Computed values

Crystal; Space group; System; Functional; Remark; Result
the reaction MoOBr4* → MoBr4* + O* on Si-terminated tetragonal MoSi2(112); -; -; harmonic transition-state theory on RPBE//rev-vdW-DF2; "the surface itself rearranges; a lower path, on which other bonds change too, may exist; only an estimate, as no saddle converged"; "log10 k_fwd (s⁻¹) at 200 °C 5.6; log10 k_fwd (s⁻¹) at 300 °C 6.7; log10 k_fwd (s⁻¹) at 400 °C 7.6"
oxygen interstitial (O_i) in low-density amorphous InGaZnO4, density 5.24 g/cc; -; site with a peroxo bridge for q = 0, linking two Ga (1.94, 1.97 Å) on one O to Zn (1.97 Å) and In (2.34 Å) on the other; HSE06 (relaxed in HSE06); "a learned potential made the glass; not checked against measurements, and a related check on crystals missed; one site in one model; includes a lasting rearrangement of the glass"; effective correlation energy U -0.24 eV
ScNi2In; Fm-3m; -; r2SCAN + Boltzmann transport with electron-phonon scattering; this method missed its lab check on Hall coefficients for a constant mean free path; "ordinary Hall coefficient for ωcτ ≪ 1 at 295 K (RH < 0 for electrons) 0.878 ×10⁻¹⁰ m³/C; phonon-limited Hall mobility μH at 295 K 6.0 cm²/Vs"
bare Si0.5Ge0.5(100), with buckled dimers (p(2×2)); -; "surface Ge atom (bonded to Si and Ge, and to Mo of the adsorbate; 0.5 Å below the adsorbate-free surface's top heavy atom) beside reacted MoO2Cl2 (split into ClMoO2 (on Ge and Si) and Cl (on Si)), coverage 0.82 per nm²"; r2SCAN on r2SCAN+rVV10 geometries; "one random arrangement of the alloy; other products may be lower"; "ground-state Bader charge of Ge -0.19 e; q_Bader(Ge) with the core hole (hole charge included) -0.54 e"
proton bound to O at the 180° domain wall on (11-20) in R3c LiTaO3; -; Y-type wall, q = +1, defect at (0.25, 0.625, 0.875) in the rhombohedral cell of the paraelectric parent, 81 Å² of wall per defect; PBEsol on r2SCAN+rVV10 geometries; "not checked against measurements; uncorrected for its images' field, which can attract the wall"; "domain-wall step barrier through the defect, easier direction 0.044 eV; activation energy for the domain wall to step through the defect (harder direction) 0.056 eV; ΔE_barrier for the DW to pass the defect, overall, easier direction 0.663 eV; maximum cumulative energy rise as the domain wall passes the defect, harder direction 0.681 eV"
a-Si3N4 with an areal density of 4.3 per nm² for NH2 and 4.3 per nm² for NH; -; "tetraisopropoxohafnium adsorbed on a full inhibitor layer of acetic acid (bound by AcOH + NH2* → C2H3O2* + NH3; 4.3 per nm²), in-plane cell area 1.16 nm²"; HSE06-D3(BJ)//r2SCAN+rVV10; "not checked against measurements; crowded by its periodic images; one patch of a glass that a learned potential made; the slab has a lower form"; molecular E_ads, negative for exothermic adsorption -0.95 eV
hydroxylated anatase TiO2(001), with 4.7 terminal OH per nm², after adsorbing 1.6 HF per nm²; -; removal of one surface atom as H2O(g), 1.28 nm² cell; RPBE//r2SCAN+rVV10; "not checked against measurements; a rebuilt layer, which a real surface needn't reach; an upper bound"; energy of removal at the most favourable site found, using surface ligands where any are needed 0.40 eV
monoclinic (P21/c) Hf0.25Zr0.75O2; -; stress-free, one quasi-random Zr24Hf8O64 cell; r2SCAN+rVV10; -; "shortest pseudocubic lattice parameter 5.118 angstrom; intermediate-length cell edge in the pseudocubic setting 5.220 angstrom; longest pseudocubic axis 5.282 angstrom"
asymmetric 52.2° grain boundary (3 -4 0)/(2 -11 10) (Σ75) in bcc Mo; -; -; DFT (PBEsol); not checked against measurements; GB energy 1.98 J m⁻²
neutral In–P bond hydrolysis in In(OH)2(H2O)–PH2 (InP cluster model) in water; -; hydrolysis in pure water, 3 additional explicit water molecules; LC-ωPBE-D3(BJ)/SMD//B3LYP-D4; "this method missed its lab check; rough, as its top isn't a saddle; the metal has fewer neighbors than in many solids, so may react far more easily than its film; the metal may hold too few waters; ωB97M-V's barriers on metals are below measured ones"; "Gibbs free energy barrier at 25 °C (largest rise from the reactants or any preceding minimum) 95.3 kJ/mol; per-bond log10 TST rate (rate in s⁻¹) in water alone at T = 25 °C -3.9"
isolated neutral Zn–Bi diatomic system; -; most stable electronic state found, E = 0 for the dissociated atoms; scalar-relativistic PBE0; "not checked against measurements; lacks spin-orbit coupling, which matters here"; "interaction potential at an internuclear distance of 1.1 Å 131.9 eV; interaction potential at an internuclear distance of 1.2 Å 83.92 eV; interaction potential at an internuclear distance of 1.3 Å 53.91 eV; interaction potential at an internuclear distance of 1.4 Å 34.97 eV; interaction potential at an internuclear distance of 1.5 Å 22.80 eV; interaction potential at an internuclear distance of 1.6 Å 14.87 eV"
C on As's site in free-standing monolayer arsenene (buckled honeycomb); -; -; rev-vdW-DF2; -; stable defect charge q (EF = midgap) 0.00 e